| crystal | case | method | remark | result |
|---|---|---|---|---|
| interstitial H at the metastable form of the coincidence interface of C54 TiSi2(001) with N-terminated TiN(111) | one solute atom per 1.38 nm², matched at 7:19 surface cells, rotated by 4.2°, TiN strained by -3.1% and -3.6%, with a the shortest axis and c the longest | DFT (r2SCAN) | not checked against measurements; an idealized interface, with no sites tried inside the TiN; the clean interface may be only metastable; the fracture surfaces are metastable; the host has moments that may be an artifact; the conductor would break within itself first | free-surface segregation energy from an interstitial site in bulk TiSi2 (negative if bound) (solute on the TiSi2 fracture surface) -1.66 eV |
| interstitial H at the coincidence interface of C54 TiSi2(001) with Ru(0001) | one solute atom per 0.79 nm², matched at 1:3 surface cells, rotated by 29.9°, Ru strained by 2% and 1.4%, with a the shortest axis and c the longest | DFT (r2SCAN) | not checked against measurements; an idealized interface, with no sites tried inside the Ru; the conductor would break within itself first | free-surface segregation energy from an interstitial site in bulk TiSi2 (negative if bound) (solute on the TiSi2 fracture surface) -0.77 eV |
| interstitial C at the coincidence interface of C54 TiSi2(001) with Ta-terminated WC-type TaN(0001) | one solute atom per 1.38 nm², matched at 7:19 surface cells, rotated by 4.2°, TaN strained by -1.2% and -1.8%, with a the shortest axis and c the longest | DFT (r2SCAN) | not checked against measurements; an idealized interface, with no sites tried inside the TaN; the host has moments that may be an artifact; the conductor would break within itself first | free-surface segregation energy from an interstitial site in bulk TiSi2 (negative if bound) (solute on the TiSi2 fracture surface) -2.43 eV |
| interstitial F at the coincidence interface of C54 TiSi2(001) with Si-terminated 3C-SiC(111) | one solute atom per 0.59 nm², matched at 3:7 surface cells, rotated by 10.7°, SiC strained by 1.6% and 1%, with a the shortest axis and c the longest | DFT (r2SCAN) | not checked against measurements; an idealized interface, with no sites tried inside the SiC; includes a transfer of charge that parted faces wouldn't have | free-surface segregation energy from an interstitial site in bulk TiSi2 (negative if bound) (solute on the SiC fracture surface) -5.49 eV |
| interstitial F at the coincidence interface of C54 TiSi2(001) with two sheets of graphene | one solute atom per 0.59 nm², matched at 1:4 surface cells, rotated by 0.1°, graphene strained by -2.8% and -3.4%, with a the shortest axis and c the longest | r²SCAN+rVV10 | not checked against measurements; an idealized interface, with no sites tried inside the graphene | free-surface segregation energy from an interstitial site in bulk TiSi2 (negative if bound) (solute on the graphene fracture surface) -0.65 eV |
| interstitial C at the coincidence interface of C54 TiSi2(001) with bcc Ta(110) | one solute atom per 1.18 nm², matched at 6:15 surface cells, rotated by 10.7°, Ta strained by 1.6% and 0.2%, with a the shortest axis and c the longest | DFT (r2SCAN) | not checked against measurements; an idealized interface, with no sites tried inside the Ta; the conductor would break within itself first | free-surface segregation energy from an interstitial site in bulk TiSi2 (negative if bound) (solute on the Ta fracture surface) -3.51 eV |